Computed values

ordered Ti₀.₅Zr₀.₅ in Pmma was studied in DFT-HSE06, where its density of states within about 0.2 eV of the Fermi energy equals 0.649 states/eV per atom.